Calculated properties

the aqueous conversion of [ZnI(H2O)5]⁺ (octahedral, singlet) to [ZnI(H2O)3]⁺ (tetrahedral, singlet), balanced by liquid water / PBE0-D3(BJ)/SMD//B3LYP-D4 with no outer waters (remark: not checked against measurements) / standard free energy change ΔG° at 25 °C: -5.3 kJ/mol
aqueous conversion of [Ru(C3H6NO2)(H2O)4]²⁺ (octahedral, doublet, ligand bound by 1 amine N and 1 carboxyl O) to [Ru(C3H7NO2)(OH)(H2O)4]²⁺ (octahedral, doublet, ligand bound by 1 carboxyl O, protonated at amine N), balanced by liquid water; ligand, in any protonation state: β-alaninate / PBE0-D3(BJ)/SMD//B3LYP-D4 with no outer waters (remark: not checked against measurements) / standard free energy change ΔG° at 25 °C: 14.6 kJ/mol
aqueous conversion of [WO(HO2)(H2O2)(O2)(OH)] (roughly pentagonal bipyramidal, singlet, ligand bound by 3 O and 2 OH, protonated at O and coordinated O ×2) to [WO(H2O2)(O2)2(H2O)] (pentagonal bipyramidal, singlet, ligand bound by 4 O and 1 OH, protonated at O and coordinated O), balanced by liquid water; ligand, in any protonation state: peroxide / r²SCAN-D4/SMD//B3LYP-D4 with no outer waters (remark: not checked against measurements) / standard free energy change ΔG° at 25 °C: 7.0 kJ/mol
aqueous conversion of [FeF(OH)(H2O)4] (octahedral, quintet) to [FeF(OH)(H2O)3] (square pyramidal, quintet), atom balance closed with H2O(liq) / r²SCAN-D4/SMD//B3LYP-D4 with no outer waters (remark: not checked against measurements) / standard free energy change ΔG° at 25 °C: -2.1 kJ/mol
aqueous conversion of [B(HPO4)(OH)2]⁻ (trigonal planar, singlet, ligand bound by 1 phosphoryl O, protonated at phosphoryl O) to [B(H2PO4)(OH)3]⁻ (tetrahedral, singlet, ligand bound by 1 phosphoryl O, protonated at phosphoryl O ×2), balanced by liquid water; ligand, in any protonation state: phosphate / r²SCAN-D4/SMD//B3LYP-D4 with no outer waters (remark: not checked against measurements) / standard free energy change ΔG° at 25 °C: 17.9 kJ/mol
the aqueous conversion of [Ti(C2H5NO2)(OH)3(H2O)2]⁺ (distorted octahedral, singlet, ligand bound by 1 carboxyl O, protonated at amine N) to [TiO(C2H5NO2)(OH)(H2O)2]⁺ (square pyramidal, singlet, ligand bound by 1 carboxyl O, protonated at amine N), balanced by liquid water; ligand, in any protonation state: glycinate / ωB97M-V/SMD//B3LYP-D4 with no outer waters (remark: not checked against measurements) / standard free energy change ΔG° at 25 °C: 6.6 kJ/mol
aqueous conversion of [Sn(NH3)2(OH)(H2O)]⁺ (distorted seesaw, singlet) to [Sn(NH3)2(OH)]⁺ (trigonal pyramidal, singlet), atom balance closed with H2O(liq) / LC-ωPBE-D3(BJ)/SMD//B3LYP-D4 with no outer waters (remark: not checked against measurements) / standard free energy change ΔG° at 25 °C: -10.0 kJ/mol
aqueous conversion of [Ce(SO4)2(OH)(H2O)3]⁻ (distorted dodecahedral, singlet, ligand bound by 4 sulfuryl O) to [Ce(SO4)2(OH)(H2O)3]⁻ (pentagonal bipyramidal, singlet, ligand bound by 3 sulfuryl O), ligand, in any protonation state: sulfate / ωB97M-V/SMD//B3LYP-D4 with no outer waters (remark: not checked against measurements) / standard free energy change ΔG° at 25 °C: 12.8 kJ/mol
aqueous conversion of [Fe(CN)2(H2O)4] (octahedral, quintet, ligand bound by 2 C) to [Fe(CN)2(H2O)4] (octahedral, singlet, ligand bound by 2 C), ligand, in any protonation state: cyanide / PBE0-D3(BJ)/SMD//B3LYP-D4 with no outer waters (remark: not checked against measurements) / standard free energy change ΔG° at 25 °C: 89.6 kJ/mol
the aqueous conversion of [Ga(C3H2O4)2(H2O)2]⁻ (octahedral, singlet, ligand bound by 4 carboxyl O) to [Ga(C3H2O4)(C3H3O4)(OH)(H2O)2]⁻ (octahedral, singlet, ligand bound by 3 carboxyl O, protonated at carboxyl O), balanced by liquid water; ligand, in any protonation state: malonate / LC-ωPBE-D3(BJ)/SMD//B3LYP-D4 with no outer waters (remark: not checked against measurements) / standard free energy change ΔG° at 25 °C: 34.5 kJ/mol
aqueous conversion of [MoF2(OH)2(H2O)2] (distorted octahedral, triplet) to [MoOF2(H2O)3] (octahedral, singlet), atom balance closed with H2O(liq) / r²SCAN-D4/SMD//B3LYP-D4 with no outer waters (remark: not checked against measurements) / standard free energy change ΔG° at 25 °C: 63.8 kJ/mol
aqueous conversion of [Co(C2H3N3)(H2O)5]²⁺ (octahedral, quartet, ligand bound by 1 ring N, protonated at ring N) to [Co(C2H3N3)(H2O)4]²⁺ (trigonal bipyramidal, quartet, ligand bound by 1 ring N, protonated at ring N), balanced by liquid water; ligand, in any protonation state: 1,2,3-triazole / r²SCAN-D4/SMD//B3LYP-D4 with no outer waters (remark: not checked against measurements) / standard free energy change ΔG° at 25 °C: 20.0 kJ/mol
aqueous conversion of [Pb(CH2N5)(H2O)4]⁺ (roughly square pyramidal, singlet, ligand bound by 1 ring N) to [Pb(CH3N5)(OH)(H2O)]⁺ (trigonal pyramidal, singlet, ligand bound by 1 ring N, protonated at ring N), balanced by liquid water; ligand, in any protonation state: 5-aminotetrazolate / ωB97M-V/SMD//B3LYP-D4 with no outer waters (remark: not checked against measurements) / standard free energy change ΔG° at 25 °C: 4.6 kJ/mol
aqueous conversion of [Ce(C5H7O2)(OH)(H2O)5]⁺ (dodecahedral, doublet, ligand bound by 2 carbonyl O) to [Ce(C5H7O2)(OH)(H2O)3]⁺ (octahedral, doublet, ligand bound by 2 carbonyl O), balanced by liquid water; ligand, in any protonation state: acetylacetonate / PBE0-D3(BJ)/SMD//B3LYP-D4 with no outer waters (remark: not checked against measurements) / standard free energy change ΔG° at 25 °C: -10.3 kJ/mol
aqueous conversion of [Bi(C3H4N2)(OH)(H2O)5]²⁺ (distorted pentagonal bipyramidal, singlet, ligand bound by 1 ring N, protonated at ring N) to [Bi(C3H4N2)(OH)(H2O)4]²⁺ (pentagonal pyramidal, singlet, ligand bound by 1 ring N, protonated at ring N), balanced by liquid water; ligand, in any protonation state: imidazole / ωB97M-V/SMD//B3LYP-D4 with no outer waters (remark: not checked against measurements) / standard free energy change ΔG° at 25 °C: -9.5 kJ/mol
aqueous conversion of [Sc(C5H7O2)(H2O)5]²⁺ (capped trigonal prismatic, singlet, ligand bound by 2 carbonyl O) to [Sc(C5H7O2)(H2O)6]²⁺ (square antiprismatic, singlet, ligand bound by 2 carbonyl O), balanced by liquid water; ligand, in any protonation state: acetylacetonate / PBE0-D3(BJ)/SMD//B3LYP-D4 with no outer waters (remark: not checked against measurements) / standard free energy change ΔG° at 25 °C: 16.9 kJ/mol
aqueous conversion of [Pb(C3H4N2)(H2O)4]²⁺ (roughly square pyramidal, singlet, ligand bound by 1 ring N, protonated at ring N) to [Pb(C3H4N2)(H2O)2]²⁺ (trigonal pyramidal, singlet, ligand bound by 1 ring N, protonated at ring N), balanced by liquid water; ligand, in any protonation state: pyrazole / LC-ωPBE-D3(BJ)/SMD//B3LYP-D4 with no outer waters (remark: not checked against measurements) / standard free energy change ΔG° at 25 °C: -7.9 kJ/mol
aqueous conversion of [RuF3(H2O)3]⁺ (octahedral, triplet) to [RuF3(H2O)4]⁺ (capped octahedral, singlet), atom balance closed with H2O(liq) / ωB97M-V/SMD//B3LYP-D4 with no outer waters (remark: not checked against measurements) / standard free energy change ΔG° at 25 °C: 84.4 kJ/mol
the aqueous conversion of [B(C3H3O4)(OH)2(H2O)] (tetrahedral, singlet, ligand bound by 1 carboxyl O, protonated at carboxyl O) to [B(C3H3O4)(OH)2] (trigonal planar, singlet, ligand bound by 1 carboxyl O, protonated at carboxyl O), balanced by liquid water; ligand, in any protonation state: malonate / ωB97M-V/SMD//B3LYP-D4 with no outer waters (remark: not checked against measurements) / standard free energy change ΔG° at 25 °C: -15.1 kJ/mol
the aqueous conversion of [Hf(C4H3O6)(OH)(H2O)3] (capped octahedral, singlet, ligand bound by 1 alcohol O and 2 carboxyl O, protonated at alcohol O) to [Hf(C4H4O6)(OH)2(H2O)] (octahedral, singlet, ligand bound by 1 alcohol OH and 2 carboxyl O, protonated at alcohol O and coordinated alcohol O), balanced by liquid water; ligand, in any protonation state: L-tartrate / PBE0-D3(BJ)/SMD//B3LYP-D4 with no outer waters (remark: not checked against measurements) / standard free energy change ΔG° at 25 °C: -7.2 kJ/mol
aqueous conversion of [Cd(C3H4N2)(OH)(H2O)4]⁺ (octahedral, singlet, ligand bound by 1 ring N, protonated at ring N) to [Cd(C3H4N2)(OH)(H2O)2]⁺ (tetrahedral, singlet, ligand bound by 1 ring N, protonated at ring N), balanced by liquid water; ligand, in any protonation state: imidazole / ωB97M-V/SMD//B3LYP-D4 with no outer waters (remark: not checked against measurements) / standard free energy change ΔG° at 25 °C: 0.9 kJ/mol
the aqueous conversion of [MoO3(C2H3O2)(C2H4O2)]⁻ (distorted octahedral, singlet, ligand bound by 3 carboxyl O, protonated at carboxyl O) to [MoO2(C2H3O2)2(OH)]⁻ (octahedral, singlet, ligand bound by 3 carboxyl O), balanced by liquid water; ligand, in any protonation state: acetate / PBE0-D3(BJ)/SMD//B3LYP-D4 with no outer waters (remark: not checked against measurements) / standard free energy change ΔG° at 25 °C: -0.5 kJ/mol
aqueous conversion of [TaO(C2H4NO2)2(OH)(H2O)] (distorted pentagonal bipyramidal, singlet, ligand bound by 2 amine N and 2 carboxyl O) to [TaO(C2H4NO2)2(OH)] (octahedral, singlet, ligand bound by 2 amine N and 2 carboxyl O), balanced by liquid water; ligand, in any protonation state: glycinate / PBE0-D3(BJ)/SMD//B3LYP-D4 with no outer waters (remark: not checked against measurements) / standard free energy change ΔG° at 25 °C: 7.6 kJ/mol
aqueous conversion of [Cu(C2F3O2)(H2O)5]⁺ (octahedral, doublet, ligand bound by 1 carboxyl O) to [Cu(C2F3O2)(H2O)3]⁺ (square planar, doublet, ligand bound by 1 carboxyl O), balanced by liquid water; ligand, in any protonation state: trifluoroacetate / LC-ωPBE-D3(BJ)/SMD//B3LYP-D4 with no outer waters (remark: not checked against measurements) / standard free energy change ΔG° at 25 °C: 10.6 kJ/mol
aqueous conversion of C2H7O7P2⁻ (singlet, closed by a hydrogen bond from an acidic OH to another of its oxygens, protonated at alcohol O and phosphoryl O ×3) to C2H7O7P2⁻ (singlet, protonated at alcohol O and phosphoryl O ×3), ligand, in any protonation state: 1-hydroxyethane-1,1-diphosphonate / ωB97M-V/SMD//B3LYP-D4 with 12 explicit outer waters and a learned potential's vibrations (remark: not checked against measurements; unsure by about 10 kJ/mol) / standard free energy change ΔG° at 25 °C: 3.0 kJ/mol
aqueous conversion of [Zr(O2)(OH)2(H2O)2] (roughly trigonal prismatic, singlet, ligand bound by 2 O) to [Zr(HO2)(OH)3(H2O)2] (octahedral, singlet, ligand bound by 1 O, protonated at O), balanced by liquid water; ligand, in any protonation state: peroxide / PBE0-D3(BJ)/SMD//B3LYP-D4 with no outer waters (remark: not checked against measurements) / standard free energy change ΔG° at 25 °C: 19.3 kJ/mol
aqueous conversion of [ZnF2(OH)(H2O)]⁻ (tetrahedral, singlet) to [ZnF2(OH)]⁻ (trigonal planar, singlet), atom balance closed with H2O(liq) / PBE0-D3(BJ)/SMD//B3LYP-D4 with no outer waters (remark: not checked against measurements) / standard free energy change ΔG° at 25 °C: 13.6 kJ/mol
aqueous conversion of [Ta(HPO4)(OH)4(H2O)]⁻ (octahedral, singlet, ligand bound by 1 phosphoryl O, protonated at phosphoryl O) to [Ta(H2PO4)(OH)5]⁻ (octahedral, singlet, ligand bound by 1 phosphoryl O, protonated at phosphoryl O ×2), balanced by liquid water; ligand, in any protonation state: phosphate / PBE0-D3(BJ)/SMD//B3LYP-D4 with no outer waters (remark: not checked against measurements) / standard free energy change ΔG° at 25 °C: 4.5 kJ/mol
aqueous conversion of [Ga(C2H8N2)(OH)(H2O)3]²⁺ (octahedral, singlet, ligand bound by 2 amine N) to [Ga(C2H8N2)(OH)(H2O)2]²⁺ (trigonal bipyramidal, singlet, ligand bound by 2 amine N), balanced by liquid water; ligand, in any protonation state: ethylenediamine / ωB97M-V/SMD//B3LYP-D4 with no outer waters (remark: not checked against measurements) / standard free energy change ΔG° at 25 °C: 13.7 kJ/mol
aqueous conversion of [TiO(C2H3O2)(OH)2(H2O)2]⁻ (distorted octahedral, singlet, ligand bound by 1 carboxyl O) to [TiO(C2H3O2)(OH)2]⁻ (tetrahedral, singlet, ligand bound by 1 carboxyl O), balanced by liquid water; ligand, in any protonation state: acetate / ωB97M-V/SMD//B3LYP-D4 with no outer waters (remark: not checked against measurements) / standard free energy change ΔG° at 25 °C: -10.0 kJ/mol
the aqueous conversion of [Al(C6H5O7)(OH)(H2O)2]⁻ (octahedral, singlet, ligand bound by 1 alcohol OH and 2 carboxyl O, protonated at coordinated alcohol O) to [Al(C6H5O7)(OH)(H2O)]⁻ (trigonal bipyramidal, singlet, ligand bound by 1 alcohol O and 2 carboxyl O, protonated at carboxyl O), balanced by liquid water; ligand, in any protonation state: citrate / PBE0-D3(BJ)/SMD//B3LYP-D4 with no outer waters (remark: not checked against measurements) / standard free energy change ΔG° at 25 °C: 3.0 kJ/mol
aqueous conversion of [In(C6H4NO2)(H2O)4]²⁺ (octahedral, singlet, ligand bound by 1 carboxyl O and 1 ring N) to [In(C6H5NO2)(OH)(H2O)4]²⁺ (octahedral, singlet, ligand bound by 1 carboxyl O, protonated at ring N), balanced by liquid water; ligand, in any protonation state: picolinate / LC-ωPBE-D3(BJ)/SMD//B3LYP-D4 with no outer waters (remark: not checked against measurements) / standard free energy change ΔG° at 25 °C: 32.9 kJ/mol